Computed values

- Co3Pd (space group Imm2), spins alternating (100) planes: LDA (remark: doubtful: it includes the strain energy of another functional's geometry) energy difference ΔE relative to the calculation started from ferromagnetic (FM) order 241.8 meV per Co atom
- Mo4SSe6Te (space group Pm): GFN1-xTB (tight binding) (remark: doubtful: it relaxed to a cell whose proportions differ from the given one's by over 8%) bulk modulus K 50 GPa
- AgSi2 (space group No. 140): PBEsol crystallographic density D_x 5.488 g/cm3, average nearest-neighbor distance 2.502 Å, lattice parameter a 6.002 Å, unit-cell edge length c 5.512 Å, average distance from the Ag site to its 10 nearest neighbors 2.704 Å
- MoSSe (space group No. 187), +1.6% (0001) biaxial strain, out-of-plane dimension fixed: PET-MAD-S 1.6+D3(BJ) (machine-learned potential) strain energy per atom 6.666 meV/atom, mean in-plane stress σ_∥ (positive = tensile) 3.331 GPa
- HfZrV2S8 (space group P2/m), no spin: PBE+D3(BJ) total energy referenced to the ferromagnetically initialised calculation 54.45 meV per V atom
- C, 2D slab, +2% in-plane uniaxial strain perpendicular to the shortest lattice vector: PET-OMAD-S (machine-learned potential) (remark: without LO-TO splitting) highest Γ-point phonon frequency 1542 cm-1
- W4S3Se5 (space group No. 156), under biaxial strain of +1% in the (0001) plane: rev-vdW-DF2 V/N 19.9 Å^3/atom
- MoAsF (space group P-6m2): PBE+D3(BJ) V/N 15.4 Å^3/atom